First-principles data

Formula; System; Functional; Bader charge of the Ba atom [e]; Total Bader charge of the ligands [e]; Outward displacement of the Ba atom [Å]; Length of the Ba atom's shortest bond to the surface [Å]; Number of the Ba atom's remaining bonds to the surface
BaF2 surface with (111) orientation; top Ba atom (originally bonded to 7 F) carrying 2 HCOO (the surface has 2 F fewer), surface area of 1.48 nm² per cell; r²SCAN+rVV10; 1.70; -1.73; 0.07; 2.58; 5